Computed values

Fe$_{13}$Ni (Amm2, No. 38), +0.75% biaxial strain in the (100) plane / DFT (PBEsol) (remark: doubtful) / distance from Fe to its farthest first-shell neighbor: 2.522 Å / ε$_⊥$ (normal to the (100) plane): -0.300 %
Sr2FeNbO6 (C2/m), +2.4% uniaxial strain along [010] / hybrid DFT (HSE06) (remark: not the ground state) / distance from Fe to its farthest first-shell neighbor: 2.041 Å / mean transverse strain ε$_{trans}$: -0.574 %
FeNb2S6 (Cm), +0.8% uniaxial strain along [010] / HSE06+D3 / distance from Fe to its farthest first-shell neighbor: 2.306 Å / mean transverse strain ε$_{trans}$: -0.204 %
CaFeSi$_2$ (Cmcm, No. 63), at 5 GPa / DFT (PBEsol) / distance from Fe to its farthest first-shell neighbor: 2.314 Å / (V − V$_0$)/V$_0$: -4.705 %
AgFe$_2$SbTe$_4$ (Aem2, No. 39), -2.4% biaxial strain in the (001) plane / DFT (PBEsol) / distance from Fe to its farthest first-shell neighbor: 2.525 Å / ε$_⊥$ (normal to the (001) plane): 3.572 %
FeSbTe (P2$_1$/c, No. 14), +0.75% uniaxial strain along [100] / hybrid DFT (HSE06) / distance from Fe to its farthest first-shell neighbor: 2.608 Å / mean transverse strain ε$_{trans}$: -0.143 %
FeIr$_4$ (C2/m, No. 12), -3% biaxial strain in the (001) plane / DFT (PBEsol) / distance from Fe to its farthest first-shell neighbor: 2.713 Å / ε$_⊥$ (normal to the (001) plane): 2.313 %
sodium iron trifluoride (NaFeF$_3$) (Cmcm, No. 63) / DFT (PBEsol) / distance from Fe to its farthest first-shell neighbor: 2.088 Å
Y2FeC (Immm), +0.5% biaxial strain in the (001) plane / DFT (PBEsol) / distance from Fe to its farthest first-shell neighbor: 1.825 Å / ε$_⊥$ (normal to the (001) plane): -0.554 %
Fe3Pd2Ni (Imma) / DFT (PBEsol) / distance from Fe to its farthest first-shell neighbor: 2.739 Å
Ti$_4$NbMo$_3$Fe$_4$ (P2/m, No. 10), at 16 GPa / DFT (r2SCAN) / distance from Fe to its farthest first-shell neighbor: 2.968 Å / (V − V$_0$)/V$_0$: -6.548 %
Fe$_3$PtPd$_2$Ni$_2$ (Amm2, No. 38), -1% biaxial strain in the (010) plane / DFT (PBEsol) / distance from Fe to its farthest first-shell neighbor: 2.701 Å
C$_4$H$_{16}$Cl$_4$FeN$_2$ (P2$_1$/c, No. 14), at 1.5 GPa / r2SCAN+D3(BJ) / distance from Fe to its farthest first-shell neighbor: 2.311 Å / (V − V$_0$)/V$_0$: -9.917 %
Fe$_9$Ge (C2/m, No. 12), +1.6% uniaxial strain along [001] / DFT (PBEsol) / distance from Fe to its farthest first-shell neighbor: 2.914 Å / mean transverse strain ε$_{trans}$: -0.316 %
C$_{14}$H$_8$Fe$_2$N$_6$O$_4$S$_4$ (P$\bar{1}$, No. 2), at 4 GPa / HSE06+D3 / distance from Fe to its farthest first-shell neighbor: 1.753 Å / (V − V$_0$)/V$_0$: -18.32 %
Ce$_2$FeGe$_4$ (Amm2, No. 38), -1% uniaxial strain along [100] / DFT (PBEsol) / distance from Fe to its farthest first-shell neighbor: 2.349 Å / mean transverse strain ε$_{trans}$: 0.253 %
Rh2O3(II)-type iron sesquioxide (Pbcn, No. 60), -0.75% biaxial strain in the (100) plane / DFT (r2SCAN) / distance from Fe to its farthest first-shell neighbor: 2.186 Å / ε$_⊥$ (normal to the (100) plane): 0.848 %
FeSi2 (Cmce), at 4 GPa / hybrid DFT (HSE06) / distance from Fe to its farthest first-shell neighbor: 2.397 Å / (V − V$_0$)/V$_0$: -1.864 %
FeSbSe (P2$_1$/c, No. 14), -2.4% biaxial strain in the (001) plane / DFT (r2SCAN) / distance from Fe to its farthest first-shell neighbor: 2.807 Å / ε$_⊥$ (normal to the (001) plane): 1.031 %
FeCuSi (Cmcm, No. 63), at 16 GPa / DFT (PBEsol) / distance from Fe to its farthest first-shell neighbor: 2.532 Å / (V − V$_0$)/V$_0$: -6.907 %
MnFe$_5$Pd$_2$ (Pmmm, No. 47) / DFT (r2SCAN) / distance from Fe to its farthest first-shell neighbor: 3.235 Å
Fe$_2$Pd$_2$Ni$_5$ (C2/m, No. 12), +3% biaxial strain in the (010) plane / DFT (PBEsol) / distance from Fe to its farthest first-shell neighbor: 2.723 Å / ε$_⊥$ (normal to the (010) plane): -4.024 %
Fe$_2$CoB$_2$ (Immm, No. 71), at 10 GPa / DFT (PBEsol) / distance from Fe to its farthest first-shell neighbor: 2.696 Å / (V − V$_0$)/V$_0$: -3.363 %
MnFe$_3$Pd$_3$Ni (Pmm2, No. 25) / DFT (r2SCAN) / distance from Fe to its farthest first-shell neighbor: 2.870 Å